Within transition-state theory on optB88-vdW//r2SCAN+rVV10 (no better than guessing on published processes), the initial uptake of bis(tert-butylimido)bis(dimethylamido)molybdenum after the inhibitor trimethoxy(propyl)silane (100 Pa; a full layer wherever it stays) on bare TiN(100) versus amorphous SiO2 with 4.1 OH per nm² (precursor pressure at the surface 10 Pa) (remark: r2SCAN+rVV10 missed its lab check on sticking probabilities; first steps on ideal surfaces, not a film's selectivity; one patch of a glass that a learned potential made; the limits are for a further step that takes 1 s or no time; the slab has a lower form; this approach missed its lab check on selectivity; uptake on SiO2 may be too high; uptake on TiN(100) may be too high) is found to have a lower limit of log10 of the uptake rate on TiN(100) over that on SiO2 (150 °C) of -26.6 and a upper limit of log10 of the uptake rate on TiN(100) over that on SiO2 (150 °C) of -22.7.